First-principles data

ordered Fe₃Ge₀.₅Si₀.₅ (space group #123) was studied in DFT-PBEsol, where its plasma frequency of the majority-spin carriers equals 1.5 eV, its majority-spin DOS at EF equals 0.083 per eV per atom, its λep for majority-spin carriers equals 0.074, its majority-spin transport electron-phonon coupling constant equals 0.076, its plasma frequency of the minority-spin carriers equals 3.2 eV and its Fermi-level DOS of minority-spin electrons equals 0.64 per eV per atom.
Mn5Si3-type Y₅Si₃ was studied in DFT (r2SCAN), where its plasma energy ħω_p equals 1.7 eV, its r.m.s. band velocity at the Fermi level equals 0.23 ×10⁶ m/s, its spin-summed density of states at the Fermi energy equals 0.52 per eV per atom, its λep equals 0.30, its transport electron-phonon coupling constant equals 0.36 and its phonon energy at which the cumulative transport electron-phonon coupling reaches half its total equals 14 meV.
Within DFT (r2SCAN), NiRhAs (space group #129) is found to have a plasma energy ħω_p of 3.3 eV, a r.m.s. band velocity at the Fermi level of 0.64 ×10⁶ m/s, an Allen–Dynes logarithmically averaged phonon energy of 15 meV, a ħω̄_2 of 18 meV, a λ⟨ω²⟩ of 41 meV² and a λ-weighted median phonon energy of 14 meV.
ε-titanium monoxide was studied in DFT (r2SCAN), where its plasma energy ħω_p equals 1.9 eV, its r.m.s. band velocity at the Fermi level equals 0.41 ×10⁶ m/s, its spin-summed density of states at the Fermi energy equals 0.09 per eV per atom, its λep equals 0.10, its transport electron-phonon coupling constant equals 0.10 and its phonon energy at which the cumulative transport electron-phonon coupling reaches half its total equals 35 meV.
YNi₄P₂ (space group #136) was studied in DFT (r2SCAN), where its plasma energy ħω_p equals 2.6 eV, its r.m.s. band velocity at the Fermi level equals 0.22 ×10⁶ m/s, its spin-summed density of states at the Fermi energy equals 0.70 per eV per atom, its λep equals 0.31, its transport electron-phonon coupling constant equals 0.33 and its phonon energy at which the cumulative transport electron-phonon coupling reaches half its total equals 21 meV.
Ta₃B₂ (space group #127) was studied in DFT (r2SCAN), where its plasma energy ħω_p equals 4.8 eV, its r.m.s. band velocity at the Fermi level equals 0.66 ×10⁶ m/s, its Allen–Dynes logarithmically averaged phonon energy equals 27 meV, its ħω̄_2 equals 37 meV, its λ⟨ω²⟩ equals 280 meV² and its λ-weighted median phonon energy equals 23 meV.
AlB2-type TaB2 (space group P6/mmm) was studied in PBEsol + SOC, where its ħω_p,a equals 8.8 eV and its plasma energy along the c axis equals 9.3 eV.
Within DFT (r2SCAN), Sr4RhZn3 (space group Pmm2) is found to have a plasma energy ħω_p of 3.2 eV, a r.m.s. band velocity at the Fermi level of 0.45 ×10⁶ m/s, a spin-summed density of states at the Fermi energy of 0.55 per eV per atom, a λep of 0.35, a transport electron-phonon coupling constant of 0.36 and a phonon energy at which the cumulative transport electron-phonon coupling reaches half its total of 9.5 meV.
YRh₃Si₂ (space group #74) was studied in DFT (r2SCAN), where its ħω_p,a equals 3.9 eV, its b-axis plasma energy equals 1.9 eV and its plasma energy along the c axis equals 1.9 eV.
A15 Nb₃Te was studied in DFT (r2SCAN), where its plasma energy ħω_p equals 4.6 eV, its r.m.s. band velocity at the Fermi level equals 0.54 ×10⁶ m/s, its Allen–Dynes logarithmically averaged phonon energy equals 19 meV, its ħω̄_2 equals 20 meV, its λ⟨ω²⟩ equals 260 meV² and its λ-weighted median phonon energy equals 19 meV.
Within DFT (r2SCAN), SrPtAs (space group P63/mmc) is found to have a ħω_p,a of 5.8 eV and a plasma energy along the c axis of 1.4 eV.
Within DFT (r2SCAN), LaRh2Ge2 (space group I4/mmm) is found to have a plasma energy ħω_p of 4.0 eV, a r.m.s. band velocity at the Fermi level of 0.52 ×10⁶ m/s, a spin-summed density of states at the Fermi energy of 0.43 per eV per atom, a λep of 0.30, a transport electron-phonon coupling constant of 0.31 and a phonon energy at which the cumulative transport electron-phonon coupling reaches half its total of 14 meV.